amorphous ternary oxide containing indium and zinc in a mole ratio of 5 to 1, In atom (bonded to 6 O; 2.84 Å from the defect) at an O vacancy holding two H (charge +2; as one H on metal and a hydroxyl; the missing O was bonded to 3 In; nearest metals In at 1.9 Å, In at 2.2 Å, In at 2.7 Å, In at 3.1 Å and In at 3.3 Å) by DFT (r2SCAN) (remark: not checked against measurements; a learned potential made the glass; without the cell's charged background, about 0.2 eV higher per unit of positive charge; with the core hole its sign may differ) → initial-state In 1s core-level binding energy shift relative to the In average in the defect-free film -0.14 eV, initial-state indium 1s core-electron binding energy minus that of the same atom without the defect 0.09 eV
amorphous In-Ga-Zn oxide (In:Ga:Zn = 3:2:1), In atom (bonded to 6 O; 2.74 Å from the defect) at interstitial H (charge -1; as a hydroxyl; nearest metals In at 2.6 Å, In at 2.6 Å, Ga at 2.7 Å, In at 2.7 Å and Ga at 3.0 Å) by DFT (r2SCAN) (remark: not checked against measurements; a learned potential made the glass; it may ionize in a larger cell; metals trap two of the electrons, and in HSE06 such forms are almost never as stable as charge +1; without the cell's charged background, about 0.2 eV higher per unit of positive charge; with the core hole its sign may differ) → initial-state In 1s core-level binding energy shift relative to the In average in the defect-free film 0.13 eV, initial-state indium 1s core-electron binding energy minus that of the same atom without the defect 0.08 eV
amorphous ternary oxide containing indium and zinc in a mole ratio of 1 to 5, In atom (bonded to 5 O; 2.59 Å from the defect) at two interstitial H from a split H2 (charge 0; as one H on metal and a hydroxyl; the metals nearest to either H are Zn at 1.6 Å, Zn at 2.4 Å, Zn at 2.5 Å, In at 2.6 Å and In at 2.7 Å) by DFT (r2SCAN) (remark: not checked against measurements; a learned potential made the glass; includes a lasting rearrangement of the glass; with the core hole its sign may differ) → initial-state In 1s core-level binding energy shift relative to the In average in the defect-free film -0.15 eV, initial-state indium 1s core-electron binding energy minus that of the same atom without the defect -0.28 eV
a-In–Ga–Zn–O with cation ratio In:Ga:Zn = 3:1:1, In atom (bonded to 5 O; 3.89 Å from the defect) at an O vacancy (charge +2; the missing O was bonded to 2 In and 1 Ga; nearest metals Ga at 1.8 Å, In at 2.0 Å, In at 2.5 Å, In at 3.4 Å and Zn at 3.5 Å) by DFT (r2SCAN) (remark: not checked against measurements; a learned potential made the glass; includes a lasting rearrangement of the glass; without the cell's charged background, about 0.2 eV higher per unit of positive charge; with the core hole its sign may differ) → initial-state In 1s core-level binding energy shift relative to the In average in the defect-free film 0.38 eV, initial-state indium 1s core-electron binding energy minus that of the same atom without the defect 0.23 eV
amorphous ternary oxide containing indium and zinc in a mole ratio of 1 to 1, In atom (bonded to 5 O; 2.78 Å from the defect) at an O vacancy (charge +2; the missing O was bonded to 4 In; nearest metals In at 2.6 Å, In at 2.7 Å, In at 2.7 Å, In at 2.8 Å and Zn at 3.4 Å) by DFT (r2SCAN) (remark: not checked against measurements; a learned potential made the glass; includes a lasting rearrangement of the glass; without the cell's charged background, about 0.2 eV higher per unit of positive charge; with the core hole its sign may differ) → initial-state In 1s core-level binding energy shift relative to the In average in the defect-free film 0.35 eV, initial-state indium 1s core-electron binding energy minus that of the same atom without the defect -0.09 eV
a-In–Ga–Zn–O with cation ratio In:Ga:Zn = 5:1:3, In atom (with a share of the trapped electrons; neighbours O at 2.15, 2.17, 2.26 and 2.60 Å; nearest metal Zn at 2.61 Å; 3.01 Å from the defect) at interstitial H (charge -1; as a hydroxyl; nearest metals Zn at 2.4 Å, Zn at 2.5 Å, In at 2.7 Å, In at 3.0 Å and Zn at 3.1 Å) by DFT (r2SCAN) (remark: not checked against measurements; a learned potential made the glass; it may ionize in a larger cell; metals trap two of the electrons, and in HSE06 such forms are almost never as stable as charge +1; without the cell's charged background, about 0.2 eV higher per unit of positive charge; with the core hole its sign may differ) → initial-state In 1s core-level binding energy shift relative to the In average in the defect-free film 0.09 eV, initial-state indium 1s core-electron binding energy minus that of the same atom without the defect 0.01 eV
amorphous ternary oxide containing indium and gallium in a mole ratio of 1 to 2, In atom (bonded to 6 O; 3.87 Å from the defect) at an O vacancy (charge 0; the missing O was bonded to 1 In and 3 Ga; nearest metals Ga at 1.6 Å, Ga at 1.7 Å, Ga at 2.3 Å, In at 2.7 Å and Ga at 3.2 Å) by DFT (r2SCAN) (remark: not checked against measurements; a learned potential made the glass; with the core hole its sign may differ) → initial-state In 1s core-level binding energy shift relative to the In average in the defect-free film -0.39 eV, initial-state indium 1s core-electron binding energy minus that of the same atom without the defect 0.00 eV
amorphous In-Zn oxide (In:Zn = 1:2), In atom (bonded to 5 O; to 6 O without the defect; 2.28 Å from the defect) at an O vacancy holding one H (charge -1; as H on metal; the missing O was bonded to 1 In and 3 Zn; nearest metals Zn at 1.9 Å, Zn at 2.1 Å, In at 2.3 Å, Zn at 2.4 Å and Zn at 2.8 Å) by DFT (r2SCAN) (remark: not checked against measurements; a learned potential made the glass; it may ionize in a larger cell; metals trap two of the electrons, and in HSE06 such forms are almost never as stable as charge +1; without the cell's charged background, about 0.2 eV higher per unit of positive charge; with the core hole its sign may differ) → initial-state In 1s core-level binding energy shift relative to the In average in the defect-free film -0.19 eV, initial-state indium 1s core-electron binding energy minus that of the same atom without the defect 0.04 eV
amorphous In₂O₃, In atom (bonded to 5 O and 2 H; to 6 O without the defect; 2.02 Å from the defect) at an O vacancy holding two H (charge 0; as two H on metals; the missing O was bonded to 4 In; nearest metals In at 2.0 Å, In at 2.2 Å, In at 2.3 Å, In at 2.4 Å and In at 3.3 Å) by DFT (r2SCAN) (remark: not checked against measurements; a learned potential made the glass; with the core hole its sign may differ) → initial-state In 1s core-level binding energy shift relative to the In average in the defect-free film 0.55 eV, initial-state indium 1s core-electron binding energy minus that of the same atom without the defect 0.36 eV
a-In–Ga–Zn–O with cation ratio In:Ga:Zn = 2:3:1, In atom (bonded to 6 O; 3.57 Å from the defect) at interstitial H (charge +1; as a hydroxyl; nearest metals Ga at 2.5 Å, In at 2.6 Å, Ga at 2.7 Å, In at 2.9 Å and Ga at 2.9 Å) by DFT (r2SCAN) (remark: not checked against measurements; a learned potential made the glass; without the cell's charged background, about 0.2 eV higher per unit of positive charge; with the core hole its sign may differ) → initial-state In 1s core-level binding energy shift relative to the In average in the defect-free film -0.17 eV, initial-state indium 1s core-electron binding energy minus that of the same atom without the defect 0.12 eV
amorphous ternary oxide containing indium and gallium in a mole ratio of 1 to 1, In atom (bonded to 5 O; 2.08 Å from the defect) at an O vacancy (charge +2; the missing O was bonded to 3 In and 1 Ga; nearest metals In at 2.1 Å, Ga at 2.2 Å, In at 2.3 Å, In at 2.6 Å and Ga at 3.4 Å) by DFT (r2SCAN) (remark: not checked against measurements; a learned potential made the glass; without the cell's charged background, about 0.2 eV higher per unit of positive charge; with the core hole its sign may differ) → initial-state In 1s core-level binding energy shift relative to the In average in the defect-free film 0.43 eV, initial-state indium 1s core-electron binding energy minus that of the same atom without the defect 0.55 eV
a-In–Ga–Zn–O with cation ratio In:Ga:Zn = 2:1:2, In atom (bonded to 6 O; 2.86 Å from the defect) at interstitial H (charge -1; as a hydroxyl; nearest metals Zn at 2.6 Å, In at 2.6 Å, In at 2.9 Å, In at 2.9 Å and In at 3.0 Å) by DFT (r2SCAN) (remark: not checked against measurements; a learned potential made the glass; it may ionize in a larger cell; metals trap two of the electrons, and in HSE06 such forms are almost never as stable as charge +1; without the cell's charged background, about 0.2 eV higher per unit of positive charge; with the core hole its sign may differ) → initial-state In 1s core-level binding energy shift relative to the In average in the defect-free film -0.01 eV, initial-state indium 1s core-electron binding energy minus that of the same atom without the defect 0.07 eV
amorphous ternary oxide containing indium and gallium in a mole ratio of 1 to 5, In atom (bonded to 5 O; 2.66 Å from the defect) at interstitial H (charge -1; as a hydroxyl; nearest metals Ga at 2.6 Å, In at 2.7 Å, Ga at 2.8 Å, Ga at 2.9 Å and Ga at 3.2 Å) by DFT (r2SCAN) (remark: not checked against measurements; a learned potential made the glass; metals trap two of the electrons, and in HSE06 such forms are almost never as stable as charge +1; includes a lasting rearrangement of the glass; without the cell's charged background, about 0.2 eV higher per unit of positive charge; with the core hole its sign may differ) → initial-state In 1s core-level binding energy shift relative to the In average in the defect-free film 0.72 eV, initial-state indium 1s core-electron binding energy minus that of the same atom without the defect 0.31 eV
amorphous In-Ga-Zn oxide (In:Ga:Zn = 1:4:1), In atom (bonded to 6 O; 2.52 Å from the defect) at interstitial H (charge -1; as a hydroxyl; nearest metals Zn at 2.3 Å, Ga at 2.3 Å, In at 2.5 Å, Ga at 2.8 Å and Ga at 3.0 Å) by DFT (r2SCAN) (remark: not checked against measurements; a learned potential made the glass; metals trap two of the electrons, and in HSE06 such forms are almost never as stable as charge +1; without the cell's charged background, about 0.2 eV higher per unit of positive charge; with the core hole its sign may differ) → initial-state In 1s core-level binding energy shift relative to the In average in the defect-free film 0.25 eV, initial-state indium 1s core-electron binding energy minus that of the same atom without the defect -0.25 eV
amorphous In-Ga-Zn oxide (In:Ga:Zn = 2:1:3), In atom (bonded to 5 O; 2.33 Å from the defect) at an O vacancy (charge +2; the missing O was bonded to 2 In and 1 Zn; nearest metals Zn at 2.3 Å, In at 2.3 Å, In at 2.8 Å, In at 3.1 Å and In at 3.2 Å) by DFT (r2SCAN) (remark: not checked against measurements; a learned potential made the glass; without the cell's charged background, about 0.2 eV higher per unit of positive charge; with the core hole its sign may differ) → initial-state In 1s core-level binding energy shift relative to the In average in the defect-free film -0.13 eV, initial-state indium 1s core-electron binding energy minus that of the same atom without the defect 0.00 eV
amorphous In-Ga-Zn oxide (In:Ga:Zn = 10:1:1), In atom (bonded to 6 O; 2.99 Å from the defect) at interstitial H (charge +1; as a hydroxyl; nearest metals In at 2.8 Å, In at 2.9 Å, In at 2.9 Å, In at 3.0 Å and In at 3.0 Å) by DFT (r2SCAN) (remark: not checked against measurements; a learned potential made the glass; includes a lasting rearrangement of the glass; without the cell's charged background, about 0.2 eV higher per unit of positive charge; with the core hole its sign may differ) → initial-state In 1s core-level binding energy shift relative to the In average in the defect-free film -0.01 eV, initial-state indium 1s core-electron binding energy minus that of the same atom without the defect -0.17 eV
amorphous ternary oxide containing indium and zinc in a mole ratio of 1 to 3, In atom (with a share of the trapped electrons; neighbours O at 2.14, 2.20, 2.21 and 2.38 Å; nearest metal Zn at 2.81 Å; 1.89 Å from the defect) at an O vacancy with one H 2.2 Å away (charge -1; as H on metal; the missing O was bonded to 1 In and 3 Zn; the metals nearest to the vacant site are Zn at 1.6 Å, In at 1.9 Å, Zn at 2.1 Å, Zn at 2.2 Å and Zn at 3.2 Å) by DFT (r2SCAN) (remark: not checked against measurements; a learned potential made the glass; the structure isn't a minimum in HSE06; it may ionize in a larger cell; metals trap two of the electrons, and in HSE06 such forms are almost never as stable as charge +1; without the cell's charged background, about 0.2 eV higher per unit of positive charge; with the core hole its sign may differ) → initial-state In 1s core-level binding energy shift relative to the In average in the defect-free film 0.21 eV, initial-state indium 1s core-electron binding energy minus that of the same atom without the defect 0.10 eV
amorphous ternary oxide containing indium and gallium in a mole ratio of 2 to 1, In atom (bonded to 5 O; to 6 O without the defect; 2.54 Å from the defect) at interstitial H (charge +1; as a hydroxyl; nearest metals In at 2.5 Å, Ga at 2.6 Å, In at 2.6 Å, Ga at 2.8 Å and In at 2.8 Å) by DFT (r2SCAN) (remark: not checked against measurements; a learned potential made the glass; without the cell's charged background, about 0.2 eV higher per unit of positive charge; with the core hole its sign may differ) → initial-state In 1s core-level binding energy shift relative to the In average in the defect-free film 0.64 eV, initial-state indium 1s core-electron binding energy minus that of the same atom without the defect 0.18 eV
a-In–Ga–Zn–O with cation ratio In:Ga:Zn = 2:1:1, In atom (with a share of the trapped electrons; neighbours O at 2.12, 2.16, 2.29 and 2.34 Å; nearest metal In at 3.02 Å; 2.07 Å from the defect) at an O vacancy holding one H (charge -1; as H on metal; the missing O was bonded to 2 In and 1 Ga; nearest metals In at 2.0 Å, In at 2.1 Å, Ga at 2.1 Å, Zn at 2.7 Å and Zn at 3.2 Å) by DFT (r2SCAN) (remark: not checked against measurements; a learned potential made the glass; it may ionize in a larger cell; metals trap two of the electrons, and in HSE06 such forms are almost never as stable as charge +1; without the cell's charged background, about 0.2 eV higher per unit of positive charge; with the core hole its sign may differ) → initial-state In 1s core-level binding energy shift relative to the In average in the defect-free film 0.04 eV, initial-state indium 1s core-electron binding energy minus that of the same atom without the defect -0.08 eV
amorphous ternary oxide containing indium and gallium in a mole ratio of 3 to 1, In atom (bonded to 5 O; 3.88 Å from the defect) at interstitial H (charge -1; as a hydroxyl; nearest metals Ga at 2.4 Å, In at 2.4 Å, In at 2.5 Å, In at 2.7 Å and In at 3.5 Å) by DFT (r2SCAN) (remark: not checked against measurements; a learned potential made the glass; metals trap two of the electrons, and in HSE06 such forms are almost never as stable as charge +1; includes a lasting rearrangement of the glass; without the cell's charged background, about 0.2 eV higher per unit of positive charge; with the core hole its sign may differ) → initial-state In 1s core-level binding energy shift relative to the In average in the defect-free film 0.32 eV, initial-state indium 1s core-electron binding energy minus that of the same atom without the defect 0.17 eV
amorphous ternary oxide containing indium and zinc in a mole ratio of 2 to 1, In atom (bonded to 5 O and 1 H; to 5 O without the defect; 1.82 Å from the defect) at interstitial H (charge -1; as H on metal; nearest metals In at 1.8 Å, In at 1.8 Å, In at 3.2 Å, In at 3.5 Å and In at 3.6 Å) by DFT (r2SCAN) (remark: not checked against measurements; a learned potential made the glass; usually not the lowest form at this charge; includes a lasting rearrangement of the glass; without the cell's charged background, about 0.2 eV higher per unit of positive charge; with the core hole its sign may differ) → initial-state In 1s core-level binding energy shift relative to the In average in the defect-free film 0.03 eV, initial-state indium 1s core-electron binding energy minus that of the same atom without the defect -0.12 eV
a-In–Ga–Zn–O with cation ratio In:Ga:Zn = 4:1:1, In atom (with a share of the trapped electrons; neighbours O at 2.19, 2.32, 2.33 and 2.62 Å; nearest metal In at 2.94 Å; 1.34 Å from the defect) at an O vacancy (charge 0; the missing O was bonded to 2 In and 1 Ga; nearest metals In at 1.3 Å, In at 1.9 Å, Ga at 2.6 Å, Zn at 3.1 Å and In at 3.9 Å) by DFT (r2SCAN) (remark: not checked against measurements; a learned potential made the glass; with the core hole its sign may differ) → initial-state In 1s core-level binding energy shift relative to the In average in the defect-free film 0.65 eV, initial-state indium 1s core-electron binding energy minus that of the same atom without the defect 0.49 eV
amorphous In-Ga-Zn oxide (In:Ga:Zn = 3:1:2), In atom (bonded to 6 O; 2.96 Å from the defect) at interstitial H (charge -1; as a hydroxyl; nearest metals Ga at 2.3 Å, Zn at 2.6 Å, In at 2.7 Å, Ga at 2.8 Å and In at 2.8 Å) by DFT (r2SCAN) (remark: not checked against measurements; a learned potential made the glass; it may ionize in a larger cell; metals trap two of the electrons, and in HSE06 such forms are almost never as stable as charge +1; without the cell's charged background, about 0.2 eV higher per unit of positive charge; with the core hole its sign may differ) → initial-state In 1s core-level binding energy shift relative to the In average in the defect-free film -0.34 eV, initial-state indium 1s core-electron binding energy minus that of the same atom without the defect 0.13 eV